{"formula": "tetragonal MgLi2SnTe4", "sg": "I-4, no. 82", "case": "at 2 GPa", "xc": "r2SCAN meta-GGA", "volume [Å³/atom]": 31}